Simulation summary

At the PBEsol level, SrPdIn2Ga2 (space group Cmc2_1) shows a v_L (polycrystal) of 3.645 km s⁻¹, a S-wave velocity of the polycrystalline material of 1.935 km s⁻¹ and an elastic Debye temperature θ_D of 230.6 K.

At the HSE06 level, the (100) facet of PdAu2Al6 (space group Immm) (thickness t = 4.2 Å) (remark: doubtful: it includes the strain energy of another functional's geometry) shows an E_surf of 1.27 J/m².

According to LDA, a sheet of TaWMo3S10 (space group Cm) (2-layer) has a calculated band gap of 0.00 eV.

At the EAM (force field) level, the (101) surface of CoNi4Cu (space group P4/mmm) (9.6 Å film) shows an E_surf of 2.00 J/m².

At the LDA level, a neutral Zn vacancy in NiZn2Al6 (space group P31m) (27-atom cell) shows a N(E) within ~0.4 eV of E_F of 0.371 states/eV per atom.

At the HSE06 level, a (101) film of BaPt4Al4 (~8 Å thick, indexed on the ordered crystal's axes, outermost Al replaced by In) shows a calculated band gap of 0.00 eV.

At the r2SCAN level, Hf5Ru4In (space group P4/mmm) shows a lattice parameter a of 3.189 angstrom, a lattice parameter c of 17.63 angstrom, a D_calc of 13.07 g/cm^3, a mean nearest-neighbour distance of 2.825 angstrom and a minimum interatomic distance of 2.780 angstrom.

According to LDA, a Sn atom occupying a Ga lattice site in Rh3NiGa2 (space group P4/mmm) (substitution level 1/8) has a N(E) within ~0.4 eV of E_F of 0.959 states/eV per atom, a spin polarization near E_F of -26.36 %, a total magnetization of the cell of 3.706 μB and a largest atomic spin magnetic moment of 0.576 μB.

According to TASK, a P atom occupying a S lattice site in AgHS (space group Aem2) (substitution level 1/8) (remark: doubtful) has a total magnetization of the cell of 0.329 μB and a largest atomic spin magnetic moment of 0.089 μB.

At the HSE06 level, MgPb2S2Se (space group I4/mmm) shows a calculated largest eigenvalue gap in the neighborhood of the Fermi level of 1.594 eV and a calculated HOMO-LUMO energy gap ΔE_HL of 1.594 eV.

According to r2SCAN, InGa6Sb7 (space group P1) has a lattice parameter a of 6.192 angstrom, a b-axis lattice constant of 7.581 angstrom and a lattice parameter c of 9.789 angstrom.

At the PET-MAD-S 1.6 (machine-learned potential) level, CsCaAt3 (space group Cmcm) shows a Hill-averaged shear modulus G_H of 5.90 GPa, a Hill-averaged Young's modulus of 15.20 GPa and a ν_VRH of 0.288.

At the r2SCAN level, a neutral In antisite on the Al site (site 2 of 2) in In3Ga3Al2P8 (space group Pm) (simulation box of 32 atoms) shows a calculated largest eigenvalue gap in the neighborhood of the Fermi level of 1.396 eV and a calculated HOMO-LUMO energy gap ΔE_HL of 1.396 eV.

According to r2SCAN, a N atom occupying a S lattice site in MgCu2SiS2Se2 (space group C2) (substitution level 1/8) has a calculated largest eigenvalue gap in the neighborhood of the Fermi level of 1.716 eV and a calculated HOMO-LUMO energy gap ΔE_HL of 0.000 eV.

According to LDA, Pt substituting for Rh (site 1 of 2) in Ti6Rh7Al16 (space group Fm-3m) (1 in 7) has a N(E) within ~0.4 eV of E_F of 0.473 states/eV per atom.

At the HISS level, La2Cu4Zn3Ga (space group P-4m2) shows a N(E) within ~0.4 eV of E_F of 0.517 states/eV per atom.

According to LDA, a neutral Al vacancy in Ta2Co2AlSb (space group I-42d) (24-atom cell, from the pure elements) (remark: doubtful: it includes the strain energy of another functional's geometry) has a formation enthalpy of 5.61 eV.

According to SG4, a Ta atom occupying a Nb lattice site (site 3 of 3) in Nb3WS8 (space group Cm) (substitution level 1/12) has a N(E) within ~0.4 eV of E_F of 0.544 states/eV per atom.

According to r²SCAN+SOC, the (001) facet of Ta2Al (space group I4_1/amd) (thickness t = 12.9 Å) has an E_surf of 2.25 J/m².

At the r²SCAN+rVV10+SOC level, Fr2HgF2Cl2 (space group I4/mmm) (remark: doubtful: it includes the strain energy of another functional's geometry) shows a formation energy per atom of -2.07 eV per atom.

At the HSE06 level, the (11-20) facet of RuRh3Co2 (space group P3m1) (thickness t = 6.6 Å) shows a calculated band gap of 0.00 eV.

At the HSE06 level, a neutral Zr monovacancy (site 1 of 2) in Hf4Zr3N8 (space group C2/m) (simulation box of 30 atoms) shows a N(E) within ~0.4 eV of E_F of 0.139 states/eV per atom.

According to mBEEF, a neutral Nb antisite on the In site in Nb4InSiC2 (space group P-6m2) (supercell size: 32 atoms, reference: pure elements) (remark: doubtful: it includes the strain energy of another functional's geometry) has a formation enthalpy of 0.79 eV.

According to MGGAC, the (110) facet of MgYCu2 (space group Fm-3m) (thickness t = 4.6 Å) has a work function of 3.17 eV.